compound & space group & method & magnetic moment [μB per atom] \\
\hline
BiLiO₂ & Iba2, No. 45 & DFT-r2SCAN & 0.00 \\